At the DFT (r2SCAN) level, a dilute substitutional B impurity at the P site (BP) in MnCoP (Pnma, No. 62) (remark: with a chemical potential of -1.55 eV for the replaced atom) shows a heat of solution with respect to the pure elemental solute of -0.30 eV.

At the DFT (r2SCAN) level, a dilute Si impurity in PbOsO3 (Fd-3m, No. 227) (remark: it replaces Os; with a chemical potential of 0.0 eV for the replaced atom) shows a heat of solution with respect to the pure elemental solute of -4.41 eV.